Computed values

compound	space group	system	theory	remark	result
alpha-cristobalite SiO2 (101) surface, single silanol coverage 4.9 /nm²	-	reaction O-H* + Co(EtCp)2 → O-Co(EtCp)* + EtCpH (first ligand exchange), slab model with a 1.63 nm² lateral cell	RPBE//r2SCAN+rVV10	r2SCAN+rVV10 missed its lab check on barriers; a spin crossing wasn't calculated; its electronic state is in doubt	overall kinetic barrier for reaction and desorption (largest cumulative climb between any state and a later one) 2.02 eV
β-Si3N4(0001) with 6.0 NH2/nm² and 6.0 NH/nm²	-	band of the antisymmetric C-H stretch of CH3 bonded to C (2 modes per cell) at the reacting site after the step N-H* + Si(nPr)(OMe)3 → N-Si(nPr)(OMe)2* + MeOH, computational cell 1.5 nm² in area	rev-vdW-DF2	the product may have lower forms	average length of the stretching bonds 1.103 angstrom
gas-phase oxidative addition MoHCp(CO)2 + CH3CH2I → MoH(C2H5)CpI(CO)2	-	-	PBE0-D3(BJ)//ωB97X-D3(BJ)	the same calculation in ωB97M-V missed its lab check on activation energies; backside and radical paths weren't searched	enthalpy barrier at 298 K with respect to the free reactants on the singlet potential energy surface 16.3 kJ mol⁻¹
aqueous cleavage of the Zn-O bond of Zn(OH)(H2O)2-OZn(OH)(H2O)2 (a cluster model of an oxide of In, Ga, Zn or Sn, such as IGZO or ITO) by NH2OH (by its O)	-	plus 3 explicit H2O, etchant conc. 1 M, route beginning with attachment of the incoming group to the metal	ωB97M-V/SMD//B3LYP-D4	this method missed its lab check; includes the metal's uptake of water; the metal may hold too few waters; forms with a further bridge, which can be much lower, were left out	ΔG_TS2 relative to the free reactants (Zn-O breaking, T = 25 °C) 20.1 kJ mol⁻¹; relative Gibbs energy of the post-reaction complex (25 °C, separated reactants as zero) 8.7 kJ mol⁻¹
amorphous gallium-zinc oxide (1:1 Ga:Zn)	-	Zn atom (with a share of the trapped electrons; neighbours O at 2.05, 2.14 and 2.26 Å; nearest metal Zn at 2.42 Å; 4.21 Å from the defect) at an O vacancy holding one H (charge -1; as H on metal; the missing O was bonded to 1 Ga and 2 Zn; nearest metals Ga at 1.7 Å, Zn at 2.0 Å, Zn at 2.3 Å, Zn at 2.8 Å and Ga at 3.6 Å)	DFT-r2SCAN	not checked against measurements; a learned potential made the glass; it may ionize in a larger cell; metals trap two of the electrons; without the cell's charged background, about 0.2 eV higher per unit of positive charge; with the core hole its sign may differ	Zn 1s binding energy shift in the initial-state approximation, relative to the Zn mean in the pristine film 0.44 eV; defect-induced initial-state shift in the Zn 1s binding energy of the same atom -0.17 eV
a-InGaZnO4 (low density, 5.24 g/cc)	-	O atom (bonded to 2 Ga and 1 Zn; to 1 In, 2 Ga and 1 Zn without the defect; 2.86 Å from the defect) at an O vacancy (charge +2; the missing O was bonded to 1 In, 1 Ga and 1 Zn; nearest metals Ga at 2.4 Å, In at 2.5 Å, Zn at 2.6 Å, Ga at 2.8 Å and Zn at 3.3 Å)	HSE06 on r2SCAN geometries	such values missed their lab check; a learned potential made the glass	¹⁷O quadrupole coupling constant (C_Q) -3.51 MHz
isolated Ag atom on a single WS2 layer	-	-	r2SCAN+rVV10	this method missed its lab check on barriers	lowest hopping diffusion barrier 0.058 eV
a-HfO2 with F coverage of 6.7 nm⁻²	-	surface Hf atom (bonded to 5 O, and to F of the adsorbate; 4.0 Å below the adsorbate-free surface's top heavy atom) beside reacted XeF2 (split into Xe (with no bond to the surface) and 2 × F (on Hf)), adsorbate coverage of 0.84 per nm²	PBEsol ΔSCF on r2SCAN+rVV10 geometries	its lab check passed, but had no case like this; one small patch, and a learned potential made the glass; the surface is metastable, as it has a lower form; its calibration, in a metal, may not carry over; other products may be lower; less sure for a transition metal in a compound	Hf 4f7/2 core-level binding energy (CLBE, from the surface's pre-adsorption vacuum level, aligned to one measured peak) 21.94 eV
surface reaction CH3OH(ads) → CH3(ads) + OH(ads) on CH2CHCH2-covered Mo(110) (2.7 CH2CHCH2 per nm²)	-	slab area 1.12 × 10⁻¹⁴ cm² per cell	RPBE//rev-vdW-DF2	only an estimate, as no saddle converged	activation energy from the adsorbed reactant 0.90 eV; reverse activation barrier from the separately adsorbed products 2.27 eV; transition-state destabilization relative to the clean surface, both energies referenced to the gas (positive = less stable) -0.05 eV
lanthanum–rhenium neutral-atom pair in isolation	-	lowest electronic state found, head-on collision, vs. center-of-mass energy	scalar-relativistic LDA	not checked against measurements; lacks spin-orbit coupling, which matters here	minimum internuclear distance at a collision energy of 1 eV 1.742 angstrom; minimum internuclear distance at a collision energy of 3 eV 1.700 angstrom; minimum internuclear distance at a collision energy of 10 eV 1.599 angstrom; minimum internuclear distance at a collision energy of 30 eV 1.445 angstrom; minimum internuclear distance at a collision energy of 100 eV 1.225 angstrom; minimum internuclear distance at a collision energy of 300 eV 1.003 angstrom
[Ag(C2H8N2)(OH)]⁰(aq)	-	distorted T-shaped, singlet, ligand bound by 2 amine N; ligand, in any protonation state: ethylenediamine	ωB97M-V/SMD//B3LYP-D4 with no outer waters	-	min. WBO(Ag–N_amine) 0.06; maximum Ag–N_amine Wiberg bond order to the ligand 0.24; WBI(Ag–OH) 0.30
tetragonal SrTiO3	I4/mcm	Ta on Ti's site, charge +1, atom: Sr with 12 O at 2.65 to 2.89 Å, 3.4 Å from the defect	DFT-r2SCAN	-	net Bader charge on Sr in the ground state 1.63 e; defect-induced change in the Bader charge on strontium 0.00 e